1. hexagonal Mn3Ge (P6_3/mmc, #194): r²SCAN, under hydrostatic pressure bulk modulus from hydrostatic compression 70.5 GPa
2. Ga2GeSe (I-42d, #122): r²SCAN, under hydrostatic pressure bulk modulus from hydrostatic compression 59.7 GPa